PBEsol run on Ti2ZrCN2 (I4mm), (110) face, 8.7 Å thick film finished: work function = 2.9 eV